Computed values

| formula | space group | functional | formation energy per atom [eV atom⁻¹] |
|---|---|---|---|
| Cu$_{3}$Ta | Fm$\bar{3}$m | DFT (PBEsol) | 0.10 |